DFT results

1. Me-amd adsorbed on Si-terminated NiSi2(111) precovered with 15.6 Ni per nm², 1.15 nm² cell, Me-amd: N,N'-dimethylacetamidinate: rev-vdW-DF2 closest N(ads)–Ni(surf) contact 1.91 Å, closest N(ads)–Si(surf) contact 1.85 Å, max. C-N bond length (adsorbate) 1.47 Å, C–C bond distance in the adsorbate 1.50 Å